According to RPBE//r2SCAN+rVV10, the reaction Ga* + F* + HCOOH(g) → Ga(HCOO)* + HF(g) at a top Ga atom (originally bonded to 6 F) on GaF3(01-12) at its sixfold site (2.01 nm² cell) (remark: not checked against measurements; a state may be metastable) has an energy of reaction for ligand uptake of -0.45 eV.

At the HSE06-D3(BJ)//r2SCAN+rVV10 level, the reaction Hf(CH3)* + F* + CH4(g) → Hf(CH3)2* + HF(g) at a top Hf atom (originally bonded to 6 F) on HfF4(-111) slab (1.78 nm² supercell) (remark: not checked against measurements) shows an energy of reaction for ligand uptake of 2.33 eV.